At the LDA level, Al2 F9 Fe1 in P-3m1 (under biaxial strain of +2% in the (0001) plane, other dimensions fixed) shows a net magnetization of 0.42 Bohr magnetons per atom.

According to PBE, a sheet of MoS2 (-0.8% uniaxial strain in its plane, at right angles to a shortest lattice vector) has an IP of 5.95 eV.

According to LDA, S4 Sn1 V1 in P-3m1 has a maximum local spin moment of 1.013 μ_B.

At the MACE-MPA-0+D3(BJ) (machine-learned potential) level, As1 P2 Sb1 in P1 shows a cell volume per atom of 21.4 Å³/atom.

According to PBE+U, PbV2SnO7 in Ima2 has an E_f of -2.11 eV per atom.

At the PBEsol level, S5 Sb1 Ta1 in Amm2 (remark: doubtful) shows a density of electronic states g(E) within roughly 0.2 eV on either side of the Fermi level of 0.203 states/eV per atom.

At the BLYP level, MgZn3O4 in Cm shows an energy difference ΔE with respect to the Cc ordered configuration of -0.580 meV atom⁻¹.

According to LDA, chalcopyrite magnesium silicon nitride in I-42d (ε_biax = -1.2% in the (001) plane) has a cell volume per atom of 10.3 Å³/atom.

At the r²SCAN level, Ge1 S2 Sn4 Te3 in I4mm (1.5 GPa) shows a unit cell dimension a of 4.287 Å, a length of lattice vector c of 30.43 Å, a crystal density of 5.906 g/cm^3, a mean nearest-neighbor separation of 2.805 Å, a min. Te–1NN distance of 2.954 Å and a distance from Te to its farthest first-shell neighbor of 3.568 Å.

According to PBEsol, Au2 In3 Pd1 in Cmmm (remark: doubtful) has a density of electronic states g(E) within roughly 0.4 eV on either side of the Fermi level of 0.369 states/eV per atom.

According to r²SCAN, a freestanding sheet of Mo1 Nb1 Se4 has a work function of 5.64 eV.

According to PET-OMat-S (machine-learned potential), N2 Ti1 Zr1 in R-3m (ε_biax = +2% in the (0001) plane) has a cell volume per atom of 11.2 Å³/atom.

At the PBEsol level, Mo1 Se6 Ta1 V2 in R3 (remark: doubtful) shows a density of electronic states g(E) within roughly 0.2 eV on either side of the Fermi level of 0.545 states/eV per atom, a spin polarisation of the electronic states near the Fermi level of 16.17 % and a maximum local spin moment of 1.801 μ_B.

At the PBE level, Al1 O6 Sc2 Y1 in R3 shows a crystal density of 4.357 g/cm^3, a mean nearest-neighbor separation of 2.007 Å, a unit cell dimension a of 5.362 Å, a length of lattice vector c of 13.86 Å and a mean Y-site bond distance (CN = 6) of 2.308 Å.

At the PBEsol level, Ba3Sr3Sn2S2 in P-4m2 shows an E_f of -1.04 eV per atom.

According to r2SCAN+D4, rock salt mercury sulfide (remark: doubtful: it includes the strain energy of another functional's geometry) has an E_f of -0.11 eV per atom. Experimentally, HgS (cinnabar, P3121) has a formation enthalpy of -13.9 kcal/mol (red form).

At the PBEsol level, Ga1 O3 Sc1 in P6_3/mmc shows a cell volume per atom of 10.9 Å³/atom.

At the PBEsol level, Pb2ZrTiO6 in Pmm2 (-1% biaxial strain in the (001) plane) (remark: without LO-TO splitting) shows a highest Γ-point phonon frequency of 728 cm-1.

According to PBE+D3(BJ), Pt1 Se4 Sn1 in P-3m1 has an E_f of -0.36 eV per atom.

According to RPBE, Ba2Sn in Pnma (+3% uniaxial strain along [001]) has a cell volume per atom of 46.7 Å³/atom.

At the SevenNet-l3i5 (machine-learned potential) level, a freestanding sheet of Cu2 S2 Se2 W1 (-1.6% in-plane biaxial strain) shows a strain-induced change in total energy of 2.923 meV atom⁻¹ and an average in-plane stress (tensile positive) of -0.695 N/m.

At the rSCAN level, barium aluminum tantalate in P4/mmm shows a cell volume per atom of 12.9 Å³/atom.

At the WC level, S1 Se4 Zn5 in R3m (ε_biax = +0.5% in the (0001) plane) shows a conduction-band effective mass of 0.11 m_e.

According to PBE, Cd1 Pb2 S3 in P-3m1 has a crystal density of 6.935 g/cm^3, a mean nearest-neighbor separation of 2.887 Å, a unit cell dimension a of 4.129 Å, a length of lattice vector c of 10.10 Å and a mean S-site bond distance (CN = 6) of 2.921 Å.

According to PBE, C1 Cu2 O1 V6 in P4/mmm has a density of electronic states g(E) within roughly 0.2 eV on either side of the Fermi level of 1.052 states/eV per atom.

At the PBE level, La2MnSiO6 in P-1 (remark: not the ground state) shows a calculated electronic band gap of 1.51 eV.

At the PBE level, Ta1 Zn2 in Fd-3m (-0.5% uniaxial deformation along [111]) shows a density of states at the Fermi level of 0.388 states/eV per atom, a strain-induced change in total energy of 0.341 meV atom⁻¹ and an applied uniaxial stress (σ > 0 for tension) of -1.191 GPa.

At the GW (G0W0 from PBEsol) level, Ge1 O4 Zr1 in Pmmn shows a calculated min. direct gap of 2.654 eV.

According to PBE, Al2 In1 N4 Y1 in Pmm2 (remark: without LO-TO splitting) has a highest Γ-point phonon frequency of 710 cm-1.

At the rev-vdW-DF2 level, ReCl6 in R-3 shows a density of electronic states g(E) within roughly 0.2 eV on either side of the Fermi level of 0.630 states/eV per atom, a spin polarisation of the electronic states near the Fermi level of 69.69 % and a maximum local spin moment of 0.772 μ_B.

According to PBE, half-Heusler MgPtSb has an E_f of -0.71 eV per atom.

At the PBEsol level, N2 Nb1 V1 in P-6 shows a density of electronic states g(E) within roughly 0.4 eV on either side of the Fermi level of 0.176 states/eV per atom, a G_VRH of 235.7 GPa, a Young's modulus (Voigt–Reuss–Hill average) of 574.4 GPa, an elastic tensor component C11 of 608.2 GPa, an elastic tensor component C12 of 220.9 GPa and an elastic tensor component C13 of 142.2 GPa.